Compound  Case  Theory  Lowest Wiberg bond order from Fe to the ligand's phenolic O  Highest Wiberg bond order from Fe to the ligand's phenolic O  WBI(Fe–OH)  Smallest Fe–O(water) Wiberg bond index (WBI)  Largest Wiberg index between iron and any aqua ligand
aqueous [Fe(C6H4O2)(OH)(H2O)3]  distorted octahedral, sextet, ligand bound by 2 phenolic O; ligand, in any protonation state: catecholate  ωB97M-V/SMD//B3LYP-D4 with no outer waters  0.41  0.43  0.51  0.13  0.16